DFT results

Q: What does DFT-r2SCAN give for rhombohedral TlBi₂CuSe₄ (R3m, No. 160)?
A: The calculated band gap is 0.49 eV.

Q: What does DFT-HSE06 give for ilmenite sodium bismuthate (R3̄, No. 148)?
A: The calculated band gap is 2.65 eV.
When it is measured, the band gap is 2.62 eV.

Q: What does DFT-r2SCAN give for orthorhombic MgZnSnO₄ (Imma, No. 74)?
A: The calculated band gap is 2.81 eV.

Q: What does DFT-r2SCAN give for cubic HoRuGa₃ (Pm3̄m, No. 221) (remark: 4f levels left out)?
A: The calculated band gap is 0.00 eV.

Q: What does DD-r2SCANH give for B4O5S (P1)?
A: The calculated band gap is 8.08 eV.

Q: What does DFT-HSE06 give for orthorhombic Tl₂TiO₃ (Cmcm, No. 63)?
A: The calculated band gap is 1.54 eV.

Task: estimate the r2SCAN+rVV10 result for cubic Zr₃Al (Pm3̄m, No. 221).
Answer: calculated band gap 0.00 eV
As measured, Zr3Al (Pm-3m) has a band gap of 0 eV (a metal, no gap).

Q: What does DFT-HSE06 give for PbVO3Br (Pca21)?
A: The calculated band gap is 2.25 eV.